Q: What does PET-MAD (a learned potential) give for the B atom jumping along Si(0)–Si(III)–O in Si(110)/SiO₂ interface model A (entry 1, Si–Si = 2.33 Å, Si–O–Si = 125°) at strain ε = +1.0%?
A: The energy change in the hop is -0.567 eV and the migration barrier is 1.57 eV.

Task: estimate the PET-MAD (a learned potential) result for oxygen diffusion via Si⁰–Si²⁺–O in Si(001)/SiO₂ interface model B (entry 31, d(Si–Si) = 2.34 Å, ∠Si–O–Si = 143°).
Answer: energy change in the hop 5.34 eV and migration barrier 5.65 eV